Calculations on a free-standing 2D crystal of ScSbSeTe2 with DFT-LDA (remark: doubtful) yield a CBM depth below vacuum of 4.91 eV.

With MS2, we obtain for a free-standing 2D crystal of ordered In0.5Ga0.5Te (remark: doubtful) a CBM depth below vacuum of 3.94 eV.

With DFT-LDA, we obtain for a free-standing 2D crystal of Bi2Te3 a CBM depth below vacuum of 4.61 eV.

Calculations on a free-standing 2D crystal of InS (2L, parallel orientation, S eclipsing S) with HSE06@PBE yield a CBM depth below vacuum of 4.37 eV.

With DFT-LDA, we obtain for a free-standing 2D crystal of BiSbSeTe2 a CBM depth below vacuum of 4.63 eV.

With PBE+D3(BJ), we obtain for a free-standing 2D crystal of ZrAsBr (bilayer, 180° twist, As on top of As) (remark: doubtful) a CBM depth below vacuum of 3.63 eV.

With PBEsol+D3(BJ), we obtain for a free-standing 2D crystal of GaSe (2L, parallel orientation, Se eclipsing Se) a CBM depth below vacuum of 3.74 eV.

Calculations on a free-standing 2D crystal of MoTe2 (two stacked monolayers, same orientation, tellurium over hollow sites) with DFT-LDA (remark: doubtful) yield a CBM depth below vacuum of 4.05 eV.

With optB88-vdW, we obtain for a free-standing 2D crystal of Sb2Se3 (two stacked monolayers, same orientation, selenium above deeper-lying selenium) a CBM depth below vacuum of 5.20 eV.

With PBE+D3(BJ), we obtain for a free-standing 2D crystal of HfSe2 (two monolayers in the same orientation, selenium above hafnium) a CBM depth below vacuum of 5.09 eV.

Calculations on a free-standing 2D crystal of PtSe2 (two stacked monolayers, same orientation, selenium above deeper-lying selenium) with DFT-LDA yield a CBM depth below vacuum of 4.77 eV.

Calculations on a free-standing 2D crystal of InGaSTe with r2SCAN+D3(BJ)-ATM (remark: doubtful) yield a CBM depth below vacuum of 3.46 eV.

With DFT-LDA, we obtain for a free-standing 2D crystal of WSe2 (two monolayers in the same orientation, selenium above tungsten) (remark: doubtful) a CBM depth below vacuum of 3.98 eV.

With PBE+D3(BJ), we obtain for a free-standing 2D crystal of InTe (2L, parallel orientation, Te eclipsing Te) a CBM depth below vacuum of 3.93 eV.

Calculations on a free-standing 2D crystal of MoSSe (bilayer, 180° twist, S on top of Mo) with DFT-LDA (remark: doubtful) yield a CBM depth below vacuum of 3.91 eV.

Calculations on a free-standing 2D crystal of ordered InSe0.5S0.5 (bilayer, 180° twist, S on top of In) with PBE+D3(BJ) (remark: doubtful) yield a CBM depth below vacuum of 4.50 eV.

Calculations on a free-standing 2D crystal of WSSe (bilayer, 180° twist, S above a hollow site) with PBE+D3(BJ) (remark: doubtful) yield a CBM depth below vacuum of 3.27 eV.

With PBE+D3(BJ), we obtain for a sheet of SnSiCS (two layers, turned 180°, Sn over S) (remark: doubtful) a CBM depth below vacuum of 3.52 eV.

With r²SCAN, we obtain for a free-standing 2D crystal of SnSe2 (two stacked monolayers, same orientation, selenium above deeper-lying selenium) a CBM depth below vacuum of 5.32 eV.

Calculations on a sheet of GeC (two layers, parallel, C over C) with GGA-PBEsol yield a CBM depth below vacuum of 3.04 eV.

With DFT-LDA, we obtain for a sheet of Sb2Se2Te (two layers, turned 180°, Se over Te) (remark: doubtful) a CBM depth below vacuum of 4.50 eV.

With PBE+D3(BJ), we obtain for a free-standing 2D crystal of HfS2 (bilayer, 180° twist, S on top of Hf) a CBM depth below vacuum of 5.19 eV.

Calculations on a sheet of ScBiSe2Te with DFT-LDA (remark: doubtful) yield a CBM depth below vacuum of 4.13 eV.

Calculations on a free-standing 2D crystal of WTe2 (bilayer, 180° twist, Te on top of W) with rev-vdW-DF2 yield a CBM depth below vacuum of 3.85 eV.